First-principles data

bare W(110) versus amorphous Si3N4 with 4.3 NH2 and 4.3 NH per nm², initial uptake of dicarbonyl(methylcyclopentadienyl)(nitrosyl)molybdenum after the inhibitor bis(dimethylamino)dimethylsilane (100 Pa; a layer with a one-molecule gap in each cell wherever it stays), precursor at 10 Pa by transition-state theory on optB88-vdW//r²SCAN+rVV10 (no better than guessing on published processes) (remark: r2SCAN+rVV10 missed its lab check on sticking probabilities; first steps on ideal surfaces, not a film's selectivity; one patch of a glass that a learned potential made; the slab has a lower form; this approach missed its lab check on selectivity; uptake on W(110) may be too high) → decadic logarithm of the uptake rate ratio r(W(110))/r(Si3N4) at 150 °C 9.8, decadic logarithm of the uptake rate ratio r(W(110))/r(Si3N4) at 250 °C 9.0, decadic logarithm of the uptake rate ratio r(W(110))/r(Si3N4) at 350 °C 8.4